α-cristobalite SiO2(101) with 4.9 Q³ silanols/nm², C atom (in C5H14OSbSeSi; bonded to 3 H and Si; one of 3 alike) of the adsorbed product of the step O-Sb(OEt)2* + Se(SiMe3)2 → O-Sb(OEt)(Se(SiMe3))* + SiMe3(OEt) (earlier: Sb(OEt)3 binds at O-H and loses OEt as EtOH), surface coverage 0.61 nm⁻²
functional: r2SCAN on r2SCAN+rVV10 geometries
remark: the product may have lower forms; less sure, as electrons probably drifted into a level that the hole pulls down
Bader charge of C (with the core hole, counting its charge): -1.39 e
adsorbate's gain of Bader electrons with the core hole (which overstates the charge transfer): 0.08

clean Rh(111), C atom (bonded to 2 C, and to 2 Rh of the surface) of intact adsorbed dicobalt hexacarbonyl tert-butylacetylene, surface coverage 1.01 nm⁻²
functional: r2SCAN on r2SCAN+rVV10 geometries
remark: partly dissociated, with a bond stretched by over 18%; at best metastable, as a reacted form is lower
Bader charge of C (ground state): -0.17 e
Bader charge of C (with the core hole, counting its charge): -1.06 e
adsorbate's gain of Bader electrons with the core hole (which overstates the charge transfer): 1.10